At the DFT-r2SCAN level, Gd3AuO6 [P-1] shows a calculated band gap Eg of 2.2 eV.

At the DFT-r2SCAN level, VRuP2 [P21/m] shows a calculated band gap Eg of 0.0 eV.

At the DFT-HSE06 level, Cs2Cd2O3 [P21/c] shows a calculated band gap Eg of 2.1 eV.

According to DFT-HSE06, LaAlTeO6 [P-31c] has a calculated band gap Eg of 5.8 eV.

At the DFT-HSE06 level, Sc7PI12 [R-3] shows a calculated band gap Eg of 0.3 eV.

According to DFT-HSE06, BaCa2(CO3)2F2 [Cmcm] has a calculated band gap Eg of 6.8 eV.

At the DFT-HSE06 level, olivine-type Ca2GeS4 shows a calculated band gap Eg of 3.7 eV.

According to DD-r2SCANH with spin-orbit coupling, Zn3BeSe4 [P-43m] has a calculated band gap Eg of 3.3 eV.